Calculated properties

When orthorhombic CaMgC3 [Pmn21, orthorhombic] is calculated with GGA-PBEsol, the hole mass (harmonic mean over directions) is 1.284 m_e, the shear modulus (Hill average) is 27.29 GPa, the Young's modulus (Hill average) is 72.98 GPa, the highest zone-centre vibration of the computed cell is 1763 cm⁻¹, the Poisson's ratio (Hill average) is 0.337 and the longitudinal speed of sound in a polycrystal is 6.917 km/s. When LaBiSc2O6 [Imm2] is calculated with GGA-PBEsol, the hole mass (harmonic mean over directions) is 2.524 m_e. We ran DFT-LDA on orthorhombic CsKAuBi [Ama2, orthorhombic] (remark: doubtful) and found that its hole mass (harmonic mean over directions) is 2.744 m_e. When monoclinic K2InI5 [C2, monoclinic] is calculated with r2SCAN meta-GGA, the hole mass (harmonic mean over directions) is 1.954 m_e.